Calculations on the reaction O-TaCl4* + AlHMe2 → O-TaHCl3* + AlMe2Cl (ligand swap with a co-reactant; following O-H* + TaCl5 → O-TaCl4* + HCl; the grafted Ta is bonded to one O and one OH of the surface) on α-cristobalite SiO2(101) with 4.9 Q3 silanols (single Si-OH) per nm² (1.63 nm² surface cell) with HSE06-D3(BJ)//r²SCAN+rVV10 (remark: not checked against measurements; that state lies past the path's highest saddle) yield an adsorption energy before reaction (negative if bound) of -1.61 eV.
Calculations on SiH2Cl2 on fluorinated α-Al2O3(0001) (5.1 terminal and 5.1 bridging F per nm²) (coverage 0.73 × 10¹⁴ cm⁻², molecular state) with HSE06-D3//r²SCAN+rVV10 (remark: not checked against measurements; at best metastable, as a reacted form is lower in r2SCAN+rVV10) yield an adsorption energy (negative if bound) of -0.50 eV.
Calculations on one impact of a neutral 5 eV H atom on bare monoclinic HfO2(-111) slab (projectile launched perpendicular to the surface, aimed to miss oxygen 1.2 Å deep by 0.80 Å and hafnium 1.2 Å deep by 1.59 Å, 0 K substrate, depths taken from the highest host atom, negative above it) with r²SCAN molecular dynamics (remark: one trajectory, not a mean) yield a depth of the projectile (at 0.3 fs) of -2.16 Å, a depth of the projectile (at 2.3 fs) of -1.53 Å, a depth of the projectile (at 4.3 fs) of -0.90 Å, a depth of the projectile (at 6.3 fs) of -0.27 Å, a depth of the projectile (at 8.5 fs) of 0.35 Å and a depth of the projectile (at 11.7 fs) of 1.03 Å.
Calculations on a Zn atom (bonded to 5 O; 3.16 Å from the defect) at an O vacancy holding one H (charge -1; as H on metal; the missing O was bonded to 2 In and 1 Ga; nearest metals Ga at 1.6 Å, In at 1.7 Å, In at 2.4 Å, Zn at 3.3 Å and Zn at 3.7 Å) in amorphous In-Ga-Zn-O (In:Ga:Zn = 5:1:6) with HSE06 on r²SCAN geometries (remark: such values missed their lab check; a learned potential made the glass; it may ionize in a larger cell; metals trap two of the electrons, and in HSE06 such forms are almost never as stable as charge +1) yield a quadrupole coupling C_Q of ⁶⁷Zn of -26.7 MHz.
With HSE06 ΔSCF on r²SCAN geometries, we obtain for an O atom (neighbours In at 2.17 Å (which has 6 O), In at 2.18 Å (4 O), In at 2.21 Å (6 O), In at 2.25 Å (5 O); 2.41 Å from the defect) at an O vacancy (charge 0; the missing O was bonded to 4 In; nearest metals In at 1.9 Å, In at 1.9 Å, In at 2.3 Å, In at 2.4 Å and In at 3.8 Å) in amorphous In-Zn mixed oxide with a molar In-to-Zn ratio of 5:1 (remark: not checked against measurements; a learned potential made the glass; it may ionize in a larger cell) a core-level O 1s binding-energy shift (relative to its element's mean in the defect-free film) of 0.37 eV.
With PBEsol ΔSCF on r²SCAN+rVV10 geometries, we obtain for an Al atom (bonded to 3 H and N, and to 3 Mo of the surface) of intact adsorbed AlH3(NMe3) on bare Mo(110) surface (at a coverage of 0.89/nm²) (remark: its lab check passed, but had no case like this; its calibration, in a metal, may not carry over; at best metastable, as a reacted form is lower) a core-level Al 2p3/2 binding energy (from the Fermi level, calibrated to one measured line) of 73.15 eV.
Calculations on the point defect Mg_{Ge} in alpha-quartz germanium dioxide (P3_121, #152) (charge +1, spin 3/2, about C2 symmetry, nucleus: Ge with 4 O at 1.72 to 1.82 Å, 1.82 Å from the atom with the most spin, mean of 2 alike) with r²SCAN on HSE06 geometries (remark: a lower, rearranged state exists; the ground state is unsure; the isotropic part lacks core polarization) yield an isotropic ⁷³Ge hyperfine coupling a of 5.05 MHz and an axial ⁷³Ge hyperfine coupling b (A∥ = a + 2b) of 0.15 MHz.
With r²SCAN on HSE06 geometries, we obtain for Mg on Ga's site next to Zn on Ga's site in wurtzite GaN (P63mc) (charge 0, spin 1, about Cs symmetry, nucleus: Ga with 4 N at 1.93 to 1.95 Å, 3.76 Å from the atom with the most spin, mean of 2 alike) (remark: probably depends on the cell's size; the isotropic part lacks core polarization; in a test radical the isotropic part was over 25% off the all-electron value) an isotropic ⁶⁹Ga hyperfine coupling a of -24.3 MHz and an axial ⁶⁹Ga hyperfine coupling b (A∥ = a + 2b) of 0.77 MHz.
Calculations on Si solute at the Σ17 (530)[001] symmetrical tilt GB in bcc W (W substitutional site, 1.6 Å off the boundary plane, 1 solute/0.88 nm²) with r2SCAN meta-GGA (remark: this method missed its lab check) yield a segregation energy from a substitutional site in bulk W (negative if bound) of -1.01 eV.
Calculations on Hf/Rh(100), single adatom at a close-packed step with transition-state theory on PBEsol (remark: the same calculation in r2SCAN+rVV10 missed its lab check on barriers) yield a rate per path of hopping on the terrace (25 °C) of 1.2e-05 s⁻¹, a rate per path of hopping on the terrace (100 °C) of 0.033 s⁻¹, a rate per path of hopping on the terrace (250 °C) of 290 s⁻¹ and a rate per path of hopping on the terrace (400 °C) of 44000 s⁻¹.
With r²SCAN+rVV10//rev-vdW-DF2, we obtain for the reaction Ir(cod)(Cp)* → Ir(Cp)* + cod* on Ir(111) precovered with 7.4 O per nm² (1.61 nm² cell, cod: 1,5-cyclooctadiene) (remark: the same calculation in rev-vdW-DF2 missed its lab check on clean surfaces' barriers; DFT didn't follow the whole path) an activation barrier from the adsorbed reactant of 1.57 eV.
With HISS, we obtain for P_{C}–C_{i} in 4H-silicon carbide (P6_3mc, #186) (quasi-cubic (k) C site, total magnetic moment 1 μB for q = +2 and 0 μB for q = +1, metastable configuration for q = +1) (remark: the pair isn't bound at some charges; this method missed its lab check) a transition level above valence band (+2/+1) of 1.49 eV and a transition level below conduction band (+2/+1) of 2.19 eV.
Calculations on the reaction RuO4* → RuO3* + O* on Ru(0001) precovered with 5.9 CH3 per nm² (1.02 nm² cell) with RPBE//rev-vdW-DF2 (remark: the clean surface's value is doubtful; the top lies below the separated reactants or products) yield an energy of the transition state less that on the clean surface, both relative to the gas of 1.07 eV.
With r2SCAN meta-GGA, we obtain for an O atom (neighbours Ga at 1.84 Å (which has 4 O), Ga at 1.85 Å (4 O), Zn at 1.98 Å (4 O)) in amorphous In-Ga-Zn-O (In:Ga:Zn = 2:1:2) (undefected host, quenched structure no. 7) (remark: not checked against measurements; a learned potential made the glass) an initial-state O 1s binding-energy shift (relative to its element's mean in the defect-free film) of 0.44 eV.
With HSE06 (relaxed in HSE06) + transition-state theory with r²SCAN prefactors, we obtain for interstitial Cl in amorphous InGaZnO4 (mean over sites) (remark: a learned potential made the glass; not checked against measurements; a lower hop is often missed; one hop doesn't show how mobile it is) a log10 of the lowest-barrier hop's rate per second (charge -1, Cl moves to another place, at 100 °C) of -3.7, a log10 of the lowest-barrier hop's rate per second (charge -1, Cl moves to another place, at 250 °C) of 1.0 and a log10 of the lowest-barrier hop's rate per second (charge -1, Cl moves to another place, at 400 °C) of 3.6.
Calculations on a Cl atom (bonded to 3 Pt of the surface) of the adsorbed product of the step SiH2Cl2 → SiH2Cl* + Cl* on bare Pt(111) surface (at a coverage of 0.94/nm²) with PBEsol ΔSCF on r²SCAN+rVV10 geometries (remark: not checked against measurements; the program warned about the relaxation's electronic state; the product may have lower forms) yield a core-level Cl 2p3/2 binding-energy shift (relative to Cl bonded to Si in gaseous SiH2Cl2, after adding the adsorbate-free surface's work function) of -2.06 eV.